First-principles data

tetragonal intermetallic Sc3CoIn2 in P4/mmm, In_Co^{0}, pure-element reservoirs, 24-atom supercell
functional: PET-OMat-S (machine-learned potential)
formation energy E_f: 0.66 eV

tetragonal intermetallic RhHg2 in P4/mmm, V_Hg^{0}, in the rhodium-rich limit, using a cell of 24 atoms
functional: DFT-PBEsol
formation energy E_f: 2.00 eV

monoclinic indium aluminum nitride InAl7N8 in Pm, V_N^{0} (site 5 of 8), pure-element reservoirs, 32-atom supercell
functional: MACE-MPA-0+D3(BJ) (machine-learned potential)
formation energy E_f: 5.46 eV

triclinic intermetallic Cr2Ni13 in P-1, V_Ni^{0} (site 5 of 7), in the nickel-rich limit, using a cell of 30 atoms
functional: PET-OMat-S (machine-learned potential)
formation energy E_f: 1.78 eV